First-principles data

compound  case  functional  remark  result
O on N's site with added H near the interface of Al2O3 on Al0.25Ga0.75N(0001)  3.6 Å deep in Al0.25Ga0.75N, interface 1, Ga-face (0001) Al0.25Ga0.75N/Al2O3  DFT (r2SCAN)  one site in one model; the passivant doesn't stay bonded at the defect; not checked against measurements  dissociation energy for release of a free H atom, defect charge q = +1 in both initial and final states -0.44 eV
an O vacancy with added H near the interface of amorphous Al2O3 on amorphous SiO2  2.6 Å into the amorphous Al2O3 from interface 1  DFT (r2SCAN)  one site in one model; includes a wider rearrangement of the stack; not checked against measurements  dissociation energy for release of a free H atom, defect charge q = 0 in both initial and final states 2.67 eV
Ti_Al with added H near the a-Al2O3/a-InGaZnO4 interface  d_int = 1.3 Å (in a-Al2O3, from interface #1)  hybrid DFT (HSE06)  one site in one model; not checked against measurements  dissociation energy for release of a free H atom, defect charge q = 0 in both initial and final states 1.16 eV
V_Si–H complex near the interface of Si4O5N2 on Si(001)  depth in Si = 1.0 Å, relative to interface 1  hybrid DFT (HSE06)  one site in one model; a nearby site is lower; a lower state of another sort isn't counted; the defect moves or rebonds away from this site; not checked against measurements  dissociation energy for release of a free H atom, defect charge q = -1 in both initial and final states 3.55 eV
an O vacancy with added H near the interface of GeO2 on Ge(001)  0.4 Å into the amorphous GeO2 from interface 1  HISS  one site in one model; the passivant doesn't stay bonded at the defect; not checked against measurements  dissociation energy for release of a free H atom, defect charge q = +2 in both initial and final states 1.83 eV; dissociation energy for release of a free H atom, defect charge q = 0 in both initial and final states 2.11 eV; dissociation energy for release of a free H atom, defect charge q = -1 in both initial and final states 3.13 eV; binding energy relative to an isolated H atom with the Fermi level at the Ge conduction band minimum (positive = bound) 2.67 eV
C_O with added H near the a-HfO2/a-InGa3Zn2O8 interface  d_int = 0.1 Å (in a-HfO2, from interface #1)  DFT (r2SCAN)  one site in one model; includes a wider rearrangement of the stack; its depth differs with its charge; the passivant doesn't stay bonded at the defect; not checked against measurements  dissociation energy for release of a free H atom, defect charge q = +3 in both initial and final states 3.27 eV
N dangling bond back-bonded to two Si with H added, near the interface of Si3N4 with the polar faces of GaN  1.8 Å into amorphous Si3N4 from interface 2 (N face, (000-1), of GaN)  HISS  one site in one model; a lower structure may be missing; a form with H as a separate proton is probably lower; not checked against measurements  dissociation energy for release of a free H atom, defect charge q = 0 in both initial and final states 4.78 eV; binding energy (BE) relative to gas-phase atomic H (EF − E_VBM = 0 in GaN, positive means bound) 4.78 eV
P_Si–H complex near the Si(001)/SiO2 interface  depth in Si = 7.8 Å, relative to interface 1  DFT (r2SCAN)  one site in one model; the passivant doesn't stay bonded at the defect; not checked against measurements  E_bind (isolated H atom reference, EF = E_VBM(Si), > 0 if bound) 0.91 eV; binding energy relative to an isolated H atom with the Fermi level at Si midgap (positive = bound) 1.20 eV; binding energy relative to an isolated H atom with the Fermi level at the Si conduction band minimum (positive = bound) 1.57 eV
a Si dangling bond (backed by two Si and one O) with added H near the interface of HfSiO4 on Si(001)  0.6 Å into the Si from interface 2, the lower (001) face of Si against HfSiO4  DFT (r2SCAN)  one site in one model; a lower structure may be missing; the same calculation in HSE06 missed its lab check  dissociation energy for release of a free H atom, defect charge q = 0 in both initial and final states 3.51 eV; E_bind (isolated H atom reference, EF = E_VBM(Si), > 0 if bound) 3.42 eV; binding energy relative to an isolated H atom with the Fermi level at Si midgap (positive = bound) 3.51 eV; binding energy relative to an isolated H atom with the Fermi level at the Si conduction band minimum (positive = bound) 3.51 eV
defect complex of an oxygen vacancy and an added hydrogen atom near the a-La2O3/a-SiO2 heterointerface  d_int = 1.8 Å (in a-La2O3, from interface #1)  hybrid DFT (HSE06)  one site in one model; a lower electronic state wasn't relaxed; not checked against measurements  H binding energy with EF at the conduction band edge of a-La2O3 (free-atom reference, positive = bound) 3.90 eV
an N vacancy with added H near the interface of Si3N4 on the polar faces of Al0.25Ga0.75N  1.2 Å into the amorphous Si3N4 from interface 1, the metal face, (0001), of Al0.25Ga0.75N against Si3N4  HISS  one site in one model; the passivant doesn't stay bonded at the defect; its depth differs with its charge; not checked against measurements  dissociation energy for release of a free H atom, defect charge q = +3 in both initial and final states 2.94 eV; dissociation energy for release of a free H atom, defect charge q = +2 in both initial and final states 3.90 eV; binding energy (BE) relative to gas-phase atomic H (EF − E_VBM = 0 in Al0.25Ga0.75N, positive means bound) 4.16 eV; E_bind(H) (isolated-atom reference, exothermic positive, EF at midgap of Al0.25Ga0.75N) 2.70 eV
C_O with added H near the a-Al2O3/a-InGaZn4O7 interface  d_int = 0.3 Å (in a-Al2O3, from interface #1)  HISS  one site in one model; includes a wider rearrangement of the stack; its depth differs with its charge; the passivant doesn't stay bonded at the defect; a nearby site is lower; a lower state of another sort isn't counted; an unsure charge correction; not checked against measurements  energy required to remove the H atom to a free atom, with the Fermi level at the VBM of amorphous InGaZn4O7 5.27 eV; binding energy Eb referenced to an isolated H atom, positive for a bound state, for the Fermi level at the middle of the amorphous InGaZn4O7 band gap 3.58 eV
a Si dangling bond (backed by three O) with added H near the interface of SiO2 on Si0.5Ge0.5(001) strained to Si  3.2 Å into the amorphous SiO2 from interface 2  DFT (r2SCAN)  one site in one model; a lower structure may be missing; the same calculation in HSE06 missed its lab check  dissociation energy for release of a free H atom, defect charge q = 0 in both initial and final states 4.21 eV; binding energy (BE) relative to gas-phase atomic H (EF − E_VBM = 0 in Si0.5Ge0.5, positive means bound) 4.21 eV; E_bind(H) (isolated-atom reference, exothermic positive, EF at midgap of Si0.5Ge0.5) 4.21 eV; BE w.r.t. free H atom (positive = bound, EF at Si0.5Ge0.5 CB edge) 4.21 eV
defect complex of an oxygen vacancy and an added hydrogen atom near the a-HfO2/a-Al2O3 heterointerface  d_int = 0.9 Å (in a-HfO2, from interface #1)  hybrid DFT (HSE06)  one site in one model; its depth differs with its charge; not checked against measurements  H binding energy with EF at the conduction band edge of a-HfO2 (free-atom reference, positive = bound) 3.61 eV
interfacial In dangling bond backed by two P and one O, with H added, in Al2O3 on In-terminated InP(001)  0.3 Å deep in InP, measured from interface 2, its cation-terminated (001) bottom face adjoining Al2O3  HISS  one site in one model; the defect moves or rebonds away from this site; a lower structure may be missing; a form with H as a separate proton is probably lower; not checked against measurements  binding energy (BE) relative to gas-phase atomic H (EF − E_VBM = 0 in InP, positive means bound) 0.87 eV
N on Si's site with added H near the interface of nitrided SiO2 on 4H-SiC(11-20)  2.3 Å on the 4H-SiC side of interface 1  HISS  one site in one model; includes a wider rearrangement of the stack; the passivant doesn't stay bonded at the defect; not checked against measurements  dissociation energy for release of a free H atom, defect charge q = 0 in both initial and final states 3.32 eV; Eb vs. free H atom (EF = Ev + Eg/2 in 4H-SiC, > 0 if bound) 3.17 eV; energy cost of removing the bound H as a free atom with EF at the conduction band edge of 4H-SiC 3.32 eV
C_O with added H near the a-HfO2/a-InGaZnO4 interface  d_int = 6.1 Å (in a-InGaZnO4, from interface #1)  DFT (r2SCAN)  one site in one model; includes a wider rearrangement of the stack; an unsure charge correction; its depth differs with its charge; not checked against measurements  dissociation energy for release of a free H atom, defect charge q = +4 in both initial and final states 0.86 eV
a Si vacancy with added H near the interface of pseudomorphic Si0.75Ge0.25 on Si(001)  3.4 Å into the Si from interface 1  HISS  one site in one model; a nearby site is lower; a lower state of another sort isn't counted; not checked against measurements  dissociation energy for release of a free H atom, defect charge q = 0 in both initial and final states 3.38 eV; E_bind(H) (isolated-atom reference, exothermic positive, EF at midgap of Si0.75Ge0.25) 3.38 eV
O on N's site with added H near the interface of pseudomorphic Al0.25Ga0.75N on GaN(0001)  4.2 Å deep in GaN, interface 1, Ga-face (0001) GaN/Al0.25Ga0.75N  DFT (r2SCAN)  one site in one model; the passivant doesn't stay bonded at the defect; not checked against measurements  binding energy (BE) relative to gas-phase atomic H (EF − E_VBM = 0 in GaN, positive means bound) 2.08 eV; E_bind(H) (isolated-atom reference, exothermic positive, EF at midgap of GaN) 0.90 eV; BE w.r.t. free H atom (positive = bound, EF at GaN CB edge) 0.98 eV
S on N's site with added H near the interface of Al2O3 on GaN(0001)  4.1 Å into the GaN from interface 1, the Ga face, (0001), of GaN against Al2O3  HISS  one site in one model; its depth differs with its charge; not checked against measurements  binding energy (BE) relative to gas-phase atomic H (EF − E_VBM = 0 in GaN, positive means bound) 4.03 eV; E_bind(H) (isolated-atom reference, exothermic positive, EF at midgap of GaN) 2.00 eV
C on O's site with added H near the interface of amorphous Al2O3 on β-Ga2O3(-201)  3.4 Å into β-Ga2O3 from interface 1  DFT (r2SCAN)  one site in one model; includes a wider rearrangement of the stack; an unsure charge correction; not checked against measurements  dissociation energy for release of a free H atom, defect charge q = +3 in both initial and final states 3.20 eV
near-interface V_O–H defect in an a-HfO2/ML WS2 stack  d_int = 1.1 Å (in a-HfO2, from interface #1)  r2SCAN+rVV10  one site in one model; not checked against measurements  dissociation energy for release of a free H atom, defect charge q = +1 in both initial and final states 3.77 eV
H at an S vacancy near the interface of hexagonal BN with monolayer MoS2  distance to interface 1 = 1.5 Å, in 1L-MoS2  HISS  one site in one model; the defect moves or rebonds away from this site; includes a wider rearrangement of the stack; not checked against measurements  dissociation energy for release of a free H atom, defect charge q = +1 in both initial and final states 3.41 eV; dissociation energy for release of a free H atom, defect charge q = 0 in both initial and final states 2.87 eV; binding energy relative to a free H atom, positive if bound, Fermi level at the valence-band top of 1L MoS2 3.41 eV; binding energy relative to a free H atom, positive if bound, Fermi level at the gap center of 1L MoS2 2.87 eV